InCp adsorbed on hydroxylated bixbyite In2O3(111), with 3.4 bridging OH per nm², adsorbed without dissociation, 0.56/nm² by rev-vdW-DF2//r2SCAN+rVV10 (remark: not checked against measurements) → electronic adsorption energy ΔE_ads, exothermic negative -0.79 eV
hydroxylated α-cristobalite SiO2(101) (single silanols, 4.9 OH/nm²), loss peak (mostly the O-H stretch of hydrogen-bonded OH bonded to Si) in the infrared difference spectrum (after less before, reacting groups only, field normal to the surface, 20 cm-1 line width) of the step O-Hf(C5H5)(NMe2)2* → O-HfH(C5H5)(NMe2)* + MeN=CH2 (earlier: HfCp(NMe2)3 binds at O-H and loses NMe2 as HNMe2), simulation cell of 1.6 nm² by r2SCAN+rVV10 (remark: not checked against measurements; the product may have lower forms) → integrated IR intensity of a single line as high as the loss peak, per cell 860 km/mol